[r2SCAN+rVV10] clean (0001) facet of Ru, reaction HfCl4 → HfCl3* + Cl* at a full inhibitor layer of acetic acid (bound by AcOH → C2H3O2* + ½ H2; 7.6 per nm²), less one molecule per cell,, A = 1.57 nm² per cell (remark: the inhibitors move aside, over an unknown barrier): reacting Hf-Cl distance at the transition state = 3.22 Å, reacting Hf-Ru distance at the transition state = 3.83 Å, reacting Cl-Ru distance at the transition state = 2.43 Å
[rev-vdW-DF2 on r2SCAN+rVV10 geometries] fluorinated silicate glass (SiOF) containing 7 at.% F (Si36F8O68 cell), reaction Si-O + HCl → Si-Cl + H-O of one molecule with one Si-O bond, at one 1.62 Å bond picked for a low product, with the attacked Si bonded to 1 F and 3 O, and the leaving O to 2 Si at an angle of 135° to the bond (remark: the same calculation in r2SCAN+rVV10 missed its lab check on reaction energies; the glass is a bond-switching model): reaction energy (from the free gas and the empty glass, negative if favourable) = -0.22 eV
[LAK] LaSn (Cmcm), structure optimized with r2SCAN, axes chosen so that b > a > c: ballistic conductance per area (across the (111) plane) = 0.382 ×10¹⁵ S/m²
[B3LYP-D4/C-PCM] aqueous reaction between the OH⁻ anion and Si(OH)3-CH2SiH3 (a cluster analogue of SiC or SiCO) that breaks the Si–C linkage, no further explicit waters, etchant at 1 mol/L, associative path (remark: this method missed its lab check; with so few waters the separated reactants lie too high, so the etchant seems too reactive): Gibbs energy rise at 25 °C (between the two points that set ωB97M-V's barrier) = 112.0 kJ/mol
[LAK] HfNi4As2 (P42/mnm), r2SCAN structure: product ρλ of resistivity and mean free path (constant mean free path, along a) = 14.1 ×10⁻¹⁶ Ω m², product ρλ of resistivity and mean free path (constant mean free path, along c) = 9.45 ×10⁻¹⁶ Ω m², product ρλ of resistivity and mean free path (constant mean free path, from the conductivity's mean over directions) = 12.1 ×10⁻¹⁶ Ω m²
[PBEsol on rescaled r2SCAN geometries] CuAl2 (I4/mcm), freestanding nanowire (growth direction [001], diameter 0.65 nm), modeled as a periodic Al7Cu4 cell of 11 atoms (remark: not checked against measurements; partly reconstructed from the ideal cut): excess energy over the bulk crystal (0 K, surplus atoms referred to Cu metal) = 0.859 eV/atom, excess energy per nominal surface area (0 K, surplus atoms referred to Cu metal) = 1.54 J/m²
[scalar-relativistic LDA] an isolated pair of neutral Co and Ba atoms, lowest electronic state found, relative to the separate atoms (remark: not checked against measurements): interaction energy (0.7 Å apart) = 678.3 eV, interaction energy (0.8 Å apart) = 401.3 eV, interaction energy (0.9 Å apart) = 235.9 eV, interaction energy (1 Å apart) = 139.2 eV, interaction energy (1.1 Å apart) = 82.63 eV, interaction energy (1.2 Å apart) = 48.93 eV
[RPBE//r2SCAN+rVV10] bulk AlF3 (R-3c), etch reaction AlF3(s) + 3 NH3(g) → Al(NH2)3(g) + 3 HF(g) (remark: only r2SCAN+rVV10 has a lab check's verdict): overall reaction energy per atom removed = 4.82 eV